Simulation summary

| compound | case | functional | remark | -1/-3 CTL referenced to the 4H-SiC VBM [eV] | ε(-1/-3) relative to the conduction band minimum of 4H-SiC, measured downward [eV] | trap energy E_T − E_V for the -1/-3 transition, with respect to the a-SiO2 valence band [eV] | trap depth below the conduction band of amorphous SiO2, -1/-3 transition [eV] | -2/-3 CTL referenced to the 4H-SiC VBM [eV] | ε(-2/-3) relative to the conduction band minimum of 4H-SiC, measured downward [eV] |
|---|---|---|---|---|---|---|---|---|---|
| near-interfacial interstitial C in a stack of nitrided SiO2 on the polar faces of 4H-SiC | 0.6 Å into the amorphous SiO2 from interface 2, the C face, (000-1), of 4H-SiC against nitrided SiO2, bonded to 1 C + 3 Si at charge +2, bonded to 1 C + 2 Si at charge -4 | HSE06 | one site in one model; one charge is only metastable; includes a wider rearrangement of the stack; its rebonding leaves an atom further out short of a bond; the defect moves or rebonds away from this site; not converged with the cell's size; this method missed its lab check | 3.57 | -0.44 | 5.85 | 1.63 | 3.28 | -0.15 |